1. AlB₂, (101̄1) slab, ca. 12 Å thick, outermost aluminum exchanged for magnesium: DFT (PBEsol) density of states within about 0.2 eV of the Fermi level 0.309 states/eV per atom
2. B2 YRh(110) slab (#221), t_film = 19.1 Å: DFT (PBE) density of states within about 0.2 eV of the Fermi level 0.613 states/eV per atom
3. ordered Sn₀.₅Si₀.₅(100) slab (#51), 8.6 Å thick hydrogen-passivated film: DFT (PBE) density of states within about 0.2 eV of the Fermi level 0.044 states/eV per atom, surface energy relative to the bulk and H2 molecules 0.206 J/m²
4. ordered Zr₀.₅Ti₀.₅Te₂ (#10), two-dimensional (2D) nanosheet, 3 layers thick: DFT (LDA) (remark: doubtful: the k-mesh, or the interpolation on it, may be too coarse) density of states within about 0.2 eV of the Fermi level 0.361 states/eV per atom
5. TiCoNi₂Al₂(010) slab (#38), t_film = 6.1 Å: DFT (PBEsol) (remark: doubtful: the cell's symmetry or starting geometry may have kept it from a lower structure) density of states within about 0.2 eV of the Fermi level 0.828 states/eV per atom
6. Ni₂B(101) slab (#140), t_film = 4.8 Å: vdW-DF-cx density of states within about 0.2 eV of the Fermi level 0.515 states/eV per atom
7. InTe(001) slab (#225), t_film = 15.4 Å: DFT (PBE) density of states within about 0.2 eV of the Fermi level 0.442 states/eV per atom
8. ordered In₀.₅Al₀.₅P₀.₅Sb₀.₅ (#160): RPBE density of states within about 0.2 eV of the Fermi level 0.052 states/eV per atom